{"compound": "Ti4SnC2P", "space_group": "P-6m2", "method": "r2SCAN", "mean Bader charge on titanium atoms [e]": 1.57, "mean Bader charge on tin atoms [e]": -0.87, "mean Bader charge on carbon atoms [e]": -2.04, "mean Bader charge on phosphorus atoms [e]": -1.34}
{"compound": "Co₄CaB₄", "space_group": "P4₂/n, no. 86", "method": "r2SCAN", "mean Bader charge on calcium atoms [e]": 1.39, "mean Bader charge on cobalt atoms [e]": 0.02, "mean Bader charge on boron atoms [e]": -0.37}
{"compound": "NiNbB", "space_group": "Cmcm, no. 63", "method": "r2SCAN", "mean Bader charge on niobium atoms [e]": 1.37, "mean Bader charge on nickel atoms [e]": -0.44, "mean Bader charge on boron atoms [e]": -0.93}
{"compound": "V₄O₇F₅", "space_group": "P1, no. 1", "method": "r²SCAN+U", "mean Bader charge on vanadium atoms [e]": 2.36, "mean Bader charge on oxygen atoms [e]": -0.85, "mean Bader charge on fluorine atoms [e]": -0.69}
{"compound": "MnBaS₂", "space_group": "Pnma, no. 62", "method": "r²SCAN+rVV10", "mean Bader charge on barium atoms [e]": 1.49, "mean Bader charge on manganese atoms [e]": 1.15, "mean Bader charge on sulfur atoms [e]": -1.32}
{"compound": "Mo₂TaTe₂Se₄", "space_group": "P3m1, no. 156", "method": "r²SCAN+rVV10", "mean Bader charge on tantalum atoms [e]": 1.06, "mean Bader charge on molybdenum atoms [e]": 1.09, "mean Bader charge on tellurium atoms [e]": -0.52, "mean Bader charge on selenium atoms [e]": -0.55}
{"compound": "Ru2ZnAl3", "space_group": "P4/mmm", "method": "r2SCAN", "mean Bader charge on ruthenium atoms [e]": -2.42, "mean Bader charge on zinc atoms [e]": -0.56, "mean Bader charge on aluminum atoms [e]": 1.80}
{"compound": "Al₂O₃", "space_group": "P2₁/m, no. 11", "method": "r2SCAN", "mean Bader charge on aluminum atoms [e]": 2.58, "mean Bader charge on oxygen atoms [e]": -1.72}
{"compound": "AlZn₂Ag", "space_group": "R3̄m, no. 166", "method": "r2SCAN", "mean Bader charge on silver atoms [e]": -0.19, "mean Bader charge on zinc atoms [e]": -0.20, "mean Bader charge on aluminum atoms [e]": 0.60}
{"compound": "Sr₅BaTe₆", "space_group": "C2/m, no. 12", "method": "r²SCAN+rVV10", "mean Bader charge on barium atoms [e]": 1.39, "mean Bader charge on strontium atoms [e]": 1.49, "mean Bader charge on tellurium atoms [e]": -1.47}
{"compound": "CoNi₃Se₈", "space_group": "C2/m, no. 12", "method": "r²SCAN+rVV10", "mean Bader charge on nickel atoms [e]": 0.48, "mean Bader charge on cobalt atoms [e]": 0.54, "mean Bader charge on selenium atoms [e]": -0.25}
{"compound": "Mg5Pt10Si16", "space_group": "F-43m", "method": "r2SCAN", "mean Bader charge on magnesium atoms [e]": 1.63, "mean Bader charge on platinum atoms [e]": -1.82, "mean Bader charge on silicon atoms [e]": 0.63}
{"compound": "Zn₂AuRh", "space_group": "P4/mmm, no. 123", "method": "r2SCAN", "mean Bader charge on rhodium atoms [e]": -0.40, "mean Bader charge on gold atoms [e]": -0.64, "mean Bader charge on zinc atoms [e]": 0.52}
{"compound": "Ca₃SeO₆", "space_group": "P2₁/c, no. 14", "method": "r2SCAN", "mean Bader charge on calcium atoms [e]": 1.59, "mean Bader charge on selenium atoms [e]": 2.93, "mean Bader charge on oxygen atoms [e]": -1.29}
{"compound": "SnCu₂S₃", "space_group": "Cmc2₁, no. 36", "method": "r2SCAN", "mean Bader charge on copper atoms [e]": 0.54, "mean Bader charge on tin atoms [e]": 1.48, "mean Bader charge on sulfur atoms [e]": -0.86}
{"compound": "V₆O₇F₅", "space_group": "P1, no. 1", "method": "r²SCAN+U", "mean Bader charge on vanadium atoms [e]": 2.04, "mean Bader charge on oxygen atoms [e]": -1.19, "mean Bader charge on fluorine atoms [e]": -0.78}